First-principles data

## monoclinic ZrO2 in P21/c, Ru substituting for Zr, 1 in 8
r²SCAN-L results
net spin magnetic moment per cell: 2 μ_B
highest spin magnetic moment among all atomic sites: 1.486 μ_B